Calculations on Ca2Pt2GaGe3 (space group Cm) with r2SCAN yield an interband contribution to ε_2 at 0.5 eV of 47, an interband contribution to ε_2 at 0.75 eV of 36, an interband contribution to ε_2 at 1 eV of 26, an interband contribution to ε_2 at 1.25 eV of 17, an interband contribution to ε_2 at 1.5 eV of 15 and an interband contribution to ε_2 at 2 eV of 14. Calculations on AlAu2Sr2 (space group C2/c) with r2SCAN yield an interband contribution to ε_2 at 3 eV of 4.3 and an interband contribution to ε_2 at 5 eV of 4.6. With r2SCAN, we obtain for BaRh3Zn2 (space group P6/mmm) an interband contribution to ε_2 at 3 eV of 7.5 and an interband contribution to ε_2 at 5 eV of 6.1. Calculations on In2SeSn (space group I-42d) with r²SCAN+rVV10 yield an interband contribution to ε_2 at 0.5 eV of 2.7, an interband contribution to ε_2 at 0.75 eV of 2.8, an interband contribution to ε_2 at 1 eV of 3.2, an interband contribution to ε_2 at 1.25 eV of 6.0, an interband contribution to ε_2 at 1.5 eV of 13 and an interband contribution to ε_2 at 2 eV of 13. With r2SCAN, we obtain for Ga2IrSr8 (space group C2/m) an interband contribution to ε_2 at 0.5 eV of 37, an interband contribution to ε_2 at 0.75 eV of 34, an interband contribution to ε_2 at 1 eV of 20, an interband contribution to ε_2 at 1.25 eV of 18, an interband contribution to ε_2 at 1.5 eV of 18 and an interband contribution to ε_2 at 2 eV of 14. With r2SCAN, we obtain for ScCoNi2C (space group P4/mmm) an interband contribution to ε_2 at 0.5 eV of 30, an interband contribution to ε_2 at 0.75 eV of 23, an interband contribution to ε_2 at 1 eV of 22, an interband contribution to ε_2 at 1.25 eV of 21, an interband contribution to ε_2 at 1.5 eV of 18 and an interband contribution to ε_2 at 2 eV of 15. Calculations on V2Ni9Cu (space group P4/mmm) with r2SCAN yield an interband contribution to ε_2 at 3 eV of 17 and an interband contribution to ε_2 at 5 eV of 5.9. With r2SCAN, we obtain for Al4MgSc (space group F-43m) an interband contribution to ε_2 at 3 eV of 23 and an interband contribution to ε_2 at 5 eV of 5.9. With r2SCAN, we obtain for Ga3Mg7 (space group C2/m) an interband contribution to ε_2 at 3 eV of 8.5 and an interband contribution to ε_2 at 5 eV of 1.5. With r2SCAN, we obtain for Ge3Ta5 (space group I4/mcm) an interband contribution to ε_2 at 3 eV of 14 and an interband contribution to ε_2 at 5 eV of 14. With r2SCAN, we obtain for YInAl2 (space group P4/mmm) an interband contribution to ε_2 at 0.5 eV of 10, an interband contribution to ε_2 at 0.75 eV of 7.7, an interband contribution to ε_2 at 1 eV of 13, an interband contribution to ε_2 at 1.25 eV of 17, an interband contribution to ε_2 at 1.5 eV of 29 and an interband contribution to ε_2 at 2 eV of 42. Calculations on Ag10BaIn2 (space group Fmmm) with r2SCAN yield an interband contribution to ε_2 at 0.5 eV of 101, an interband contribution to ε_2 at 0.75 eV of 70, an interband contribution to ε_2 at 1 eV of 65, an interband contribution to ε_2 at 1.25 eV of 39, an interband contribution to ε_2 at 1.5 eV of 24 and an interband contribution to ε_2 at 2 eV of 10. With r2SCAN, we obtain for CuSr2Zn7 (space group P-4m2) an interband contribution to ε_2 at 3 eV of 6.0 and an interband contribution to ε_2 at 5 eV of 4.3. Calculations on AuCdLa (space group P-62m) with r2SCAN yield an interband contribution to ε_2 at 3 eV of 8.3 and an interband contribution to ε_2 at 5 eV of 7.4. Calculations on Pd8Si2As (space group C2/m) with r2SCAN yield an interband contribution to ε_2 at 3 eV of 12 and an interband contribution to ε_2 at 5 eV of 6.4. With r2SCAN, we obtain for Co4Sb12Sn (space group Im-3) an interband contribution to ε_2 at 3 eV of 26 and an interband contribution to ε_2 at 5 eV of 7.7.